Calculated properties

compound; symmetry; system; functional; remark; result
Pb2SeTe; P2/m; (110) surface, 7.7 Å film; HSE06; -; "average nearest-neighbor distance 2.880 Å; film thickness t from the outermost nuclear positions 7.089 Å; minimum distance between any two atoms 2.784 Å"
monoclinic ScOF; P21/c; (010) surface, 7.7 Å film; LDA; -; EA 1.44 eV
Hf2WAl3; R-3m; Sn substituting for Al, 1 in 12; PET-MAD-S 1.6 (machine-learned potential); -; ΔE_sub 0.92 eV
Au₂NiSc₃; P-3m1; Pt_Au defect (site 3 of 3), with 8.33% platinum; HSE06; -; density of electronic states g(E) within roughly 0.4 eV on either side of the Fermi level 0.530 states/eV per atom
Rb2Ni3S4; Fmmm; (110) surface, 10.0 Å film; WC; -; work function φ 3.58 eV
CTAS (Ca₃Al₃Si₂TaO₁₄); -; neutral v_O defect (next to 1 Al and 1 Si), supercell size: 46 atoms; r²SCAN; -; "average nearest-neighbor outward relaxation at the defect site -0.218 Å; largest displacement of a host atom 0.296 Å"
AlZnTi₄C₂; Amm2; -; HSE06; -; calculated VBM–CBM gap 0.00 eV
SnMgNa₂Se₄ (100) surface; I-4; thickness t = 10.3 Å; HSE06; -; calculated VBM–CBM gap 2.66 eV
Co₂La₆N (110) surface; C2/m; thickness t = 14.9 Å; HSE06; doubtful: it includes the strain energy of another functional's geometry; surface energy γ 0.62 J/m^2
Ru₂CaBGe₂; P4/mmm; Fe_Ru defect, 1 out of 8; HSE06; -; density of electronic states g(E) within roughly 0.4 eV on either side of the Fermi level 0.251 states/eV per atom
CsCl-type RuV; -; Si_V defect, 1 out of 16; r2SCAN+SOC; -; ΔE_sub -1.73 eV
Pd₅Se; P-1; -; r²SCAN; -; "lattice parameter a 4.381 Å; lattice parameter b 5.098 Å; unit-cell parameter c 5.335 Å; mass per unit volume 11.00 g/cm3; average nearest-neighbor distance 2.549 Å; average bond length from Se to its 8 closest atoms 2.597 Å"
Au₃InSr₂Ge₄; P-4m2; -; HSE06; -; volume 22.2 Å³/atom
CaLi₄Sb₂; R-3m; -; PBEsol+D3(BJ); doubtful: it includes the strain energy of another functional's geometry; E_form -0.79 eV/atom
silver tetracyanoborate; P-43m; Al_C defect, 1 out of 16; HSE06; doubtful; calculated max. energy gap near E_F 2.617 eV
lithium borocarbide; P6₃/mmc; Ge_B defect, 1 out of 18; r²SCAN; -; "lattice parameter a 2.774 Å; unit-cell parameter c 7.059 Å; ⟨d_NN⟩ (dopant site, 3-fold coordination) 1.806 Å; change in cell volume per atom 3.506 %"